Simulation summary

## cubic diindium trioxide, scandium substituting for indium, charge +1, spin 1/2, on the In site with 6 O at a mean 2.19 Å, about C1 symmetry
HSE06 results
net spin on all the In atoms: -0.03 electrons
net spin on all the O atoms: 1.04 electrons
net spin on all the Sc atoms: -0.01 electrons